Computed values

Q: What does r2SCAN give for cubic cadmium sulfide (CdS) [F-43m] (under uniaxial tension along [111], all other stress components relaxed)?
A: The smallest cadmium–sulfur separation at maximum stress between atoms that were neighbours at zero strain is 2.57 Å and the largest separation of initially neighbouring cadmium and sulfur atoms at the highest stress reached is 2.84 Å.